DFT results

compound & symmetry & system & functional & remark & result \\
\hline
amorphous-phase InGaZnO4 & - & In atom (with a share of the trapped electrons; neighbours O at 2.10, 2.14 and 2.15 Å; nearest metal In at 2.87 Å; 3.4 Å from the defect) at interstitial H (charge -1; as a hydroxyl; nearest metals Ga at 2.4 Å, Ga at 2.4 Å, Zn at 2.6 Å, Zn at 3.1 Å and Zn at 3.1 Å) & LAK ΔSCF on r2SCAN geometries & not checked against measurements; a learned potential made the glass; metals trap two of the electrons, and in HSE06 such forms are almost never as stable as charge +1; includes a lasting rearrangement of the glass; without the cell's charged background, about 0.2 eV higher per unit of positive charge & In 3d core-level binding energy shift relative to the In average in the defect-free film -0.44 eV \\
non-crystalline In–Ga–Zn oxide with [In]:[Ga]:[Zn] = 10:1:1 & - & In atom (neighbours O at 2.12, 2.14, 2.16, 2.18 and 2.63 Å; H at 1.92 Å; nearest metal Ga at 3.11 Å; 1.92 Å from the defect) at interstitial H (charge -1; as H on metal; nearest metals In at 1.9 Å, In at 2.0 Å, Ga at 2.8 Å, Ga at 3.0 Å and In at 3.1 Å) & HSE06 ΔSCF on r2SCAN geometries & not checked against measurements; a learned potential made the glass; usually not the lowest form at this charge; without the cell's charged background, about 0.2 eV higher per unit of positive charge & In 3d core-level binding energy shift relative to the In average in the defect-free film 0.10 eV \\
bixbyite In2O3 & Ia-3 & Te_O center, charge 0, atom: In with 5 O at 2.05 to 2.57 Å and 1 Te at 2.52 Å, 2.5 Å from the defect & PBEsol ΔSCF on r2SCAN geometries & such values missed their lab check, which had only other elements; less sure, as charge may have moved towards the hole & In 3d binding energy shift with respect to the corresponding site in the pristine bulk 0.19 eV; In 3d XPS chemical shift vs. the mean of all indium sites in the defect-free crystal 0.20 eV \\
amorphous In-Ga-Zn oxide (In:Ga:Zn = 5:1:6) & - & In atom (neighbours O at 2.13, 2.18, 2.19, 2.21 and 2.34 Å; H at 2.01 Å; nearest metal Zn at 3.12 Å; 2.01 Å from the defect) at an O vacancy holding two H (charge 0; as two H on metals; the missing O was bonded to 3 In; nearest metals In at 2.0 Å, In at 2.4 Å, In at 2.5 Å, In at 2.6 Å and In at 3.1 Å) & HSE06 ΔSCF on r2SCAN geometries & not checked against measurements; a learned potential made the glass; includes a lasting rearrangement of the glass & In 3d core-level binding energy shift relative to the In average in the defect-free film -0.19 eV \\
amorphous In-Ga-Zn oxide (In:Ga:Zn = 1:1:4) & - & In atom (with a share of the trapped electrons; neighbours O at 2.06, 2.06, 2.12 and 2.23 Å; nearest metal Zn at 2.82 Å; 1.92 Å from the defect) at an O vacancy (charge 0; the missing O was bonded to 1 In and 3 Zn; nearest metals Zn at 1.5 Å, Zn at 1.7 Å, In at 1.9 Å, Zn at 2.5 Å and Zn at 3.6 Å) & HSE06 ΔSCF on r2SCAN geometries & not checked against measurements; a learned potential made the glass & In 3d core-level binding energy shift relative to the In average in the defect-free film -0.42 eV \\
amorphous In-Ga-Zn oxide (In:Ga:Zn = 3:1:2) & - & In atom (neighbours O at 2.06, 2.10, 2.11, 2.12 and 2.29 Å; nearest metal Ga at 3.06 Å; 2.41 Å from the defect) at an O vacancy (charge +2; the missing O was bonded to 3 In and 1 Zn; nearest metals In at 2.4 Å, In at 2.5 Å, In at 2.6 Å, Zn at 2.8 Å and In at 3.5 Å) & r2SCAN ΔSCF & not checked against measurements; a learned potential made the glass; without the cell's charged background, about 0.2 eV higher per unit of positive charge & In 3d core-level binding energy shift relative to the In average in the defect-free film -0.03 eV \\
non-crystalline In–Ga–Zn oxide with [In]:[Ga]:[Zn] = 2:1:1 & - & In atom (with a share of the trapped electrons; neighbours O at 2.08, 2.11, 2.21 and 2.27 Å; nearest metal In at 3.03 Å; 2.26 Å from the defect) at an O vacancy holding one H (charge -1; as H on metal; the missing O was bonded to 2 In and 1 Ga; nearest metals In at 1.9 Å, Ga at 2.1 Å, In at 2.3 Å, Zn at 2.7 Å and Zn at 3.2 Å) & LAK ΔSCF on r2SCAN geometries & not checked against measurements; a learned potential made the glass; it may ionize in a larger cell; metals trap two of the electrons, and in HSE06 such forms are almost never as stable as charge +1; without the cell's charged background, about 0.2 eV higher per unit of positive charge & In 3d core-level binding energy shift relative to the In average in the defect-free film -0.67 eV \\
non-crystalline In–Ga–Zn oxide with [In]:[Ga]:[Zn] = 1:1:2 & - & In atom (with a share of the trapped electrons; neighbours O at 2.12, 2.20, 2.26, 2.28 and 2.32 Å; nearest metal Ga at 2.93 Å; 3.22 Å from the defect) at interstitial H (charge -1; as a hydroxyl; nearest metals Zn at 2.3 Å, In at 2.5 Å, In at 2.8 Å, Zn at 2.8 Å and Ga at 3.1 Å) & LAK ΔSCF on r2SCAN geometries & not checked against measurements; a learned potential made the glass; it may ionize in a larger cell; metals trap two of the electrons, and in HSE06 such forms are almost never as stable as charge +1; includes a lasting rearrangement of the glass; without the cell's charged background, about 0.2 eV higher per unit of positive charge & In 3d core-level binding energy shift relative to the In average in the defect-free film -0.80 eV \\